Simulation summary

DFT-HSE06 gives Al5P2As2Bi in R3m a formation energy of -0.48 eV per atom.

PBEsol+SOC predicts that SnSi3Ge4 in P3m1 has a density of states within about 0.2 eV of the Fermi level of 0.103 states/eV per atom.

DFT-PBEsol gives ScAsS in P4/nmm a volume of 17.6 Å³ per atom.

HSEsol predicts that LaMgNi₂Ga₂ in P3̄m1 has an elastic constant C33 of 146.7 GPa, an elastic constant C44 of 38.68 GPa, a Poisson's ratio (Hill average) of 0.307, a longitudinal speed of sound in a polycrystal of 4.686 km/s, a transverse speed of sound in a polycrystal of 2.473 km/s and an elastic Debye temperature of 316.5 K.

DFT-PBEsol gives ZrTaHf2 in Fm-3m a density of states within about 0.2 eV of the Fermi level of 1.821 states/eV per atom and a mean Fermi velocity of 3.672 10⁵ m/s.

DFT-r2SCAN predicts that RuSi in P21/c has an electron-phonon coupling constant λ of 0.432 and an electrons' mean free path at 300 K of 3.997 nm.

DFT-r2SCAN predicts that Au₂AgGa₂ in P3̄m1 has a density of 11.39 g/cm³, a mean distance to the nearest neighbour of 2.614 Å, a lattice constant a of 4.468 Å, a lattice constant c of 5.406 Å and a mean distance from the Au site to its 8 nearest neighbours of 2.723 Å.

DFT-HSE06 predicts that Pb2Mn2S3Te in Pm (remark: not the ground state) has a volume of 29.1 Å³ per atom.

DFT-HSE06 predicts that CaCu₂S₂ in P3̄m1 has a calculated smallest direct gap of 2.376 eV.

DFT-r2SCAN predicts that Mg2SiGeBi4 in I-4 has a lowest optical phonon at the zone centre (negative if imaginary) of 29.10 cm⁻¹.

N12 predicts that TiPt₄Al₃ in I4/mmm has an elastic constant C33 of 348.7 GPa, an elastic constant C44 of 60.01 GPa, a Poisson's ratio (Hill average) of 0.385, a longitudinal speed of sound in a polycrystal of 4.496 km/s, a transverse speed of sound in a polycrystal of 1.942 km/s and an elastic Debye temperature of 267.2 K.

DFT-PBEsol gives IrGa₂ in Fm3̄m a lowest optical phonon at the zone centre (negative if imaginary) of 170.3 cm⁻¹, an electron-phonon coupling constant λ of 0.679 and an electrons' mean free path at 300 K of 7.546 nm.

vdW-DF-C09 predicts that Hg2Zn3SSe4 in R3m (+2.4% biaxial strain in the (11-20) plane) has a volume of 24.6 Å³ per atom.

SCAN+rVV10 predicts that Ba₃PtAu₂Sb₃ in R32 (on the lattice of Ba3PtAu2As3) has a density of states within about 0.2 eV of the Fermi level of 0.177 states/eV per atom.

DFT-r2SCAN gives platinum digermanide in Pnnm (remark: without LO-TO splitting) a highest zone-center phonon frequency of 253 cm⁻¹.

PET-OMat-S (machine-learned potential) predicts that CoRuPd₂Si₂ in P4̄m2 has a highest zone-centre vibration of the computed cell of 414.4 cm⁻¹.

DFT-r2SCAN gives sodium aluminum iodide in I4̄ a lowest optical phonon at the zone centre (negative if imaginary) of 19.45 cm⁻¹, a mean electronic relative permittivity of 2.873, a long-wavelength refractive index (mean over directions) of 1.695 and a birefringence (extraordinary less ordinary index) of 0.011.

TPSSh gives InAl₂NP₂ in I4̄m2 (-1.5% uniaxial strain along [001]) a calculated smallest direct gap of 1.051 eV.

SCAN+rVV10 predicts that Rb₂VMnF₆ in Fm3̄m has a net magnetic moment of 0.20 μB per atom.

DFT-PBEsol gives SnZn₄Se₂Te₃ in R3m a lowest optical phonon at the zone centre (negative if imaginary) of 12.68 cm⁻¹.

r2SCAN+SOC predicts that Ga₄AlPN₃Sb in Cm (remark: doubtful: it includes the strain energy of another functional's geometry) has a formation energy of -0.29 eV per atom.

DFT-r2SCAN predicts that CdZn4Se2Te3 in R3m (-2% uniaxial strain along [1-100]) has a lowest optical phonon at the zone centre (negative if imaginary) of 25.30 cm⁻¹.

DFT-PBEsol predicts that ordered AlP₀.₈Sb₀.₂ in I4̄ (remark: without LO-TO splitting) has a highest zone-center phonon frequency of 425 cm⁻¹.

r2SCAN-L predicts that Pb₂ZrHfO₆ in R3m has a volume of 14.5 Å³ per atom.